First-principles data

SrCd2Br5Cl (Cm) by PET-OMAD-S (machine-learned potential) → lowest zone-center optical phonon frequency (negative if imaginary) 25.42 cm-1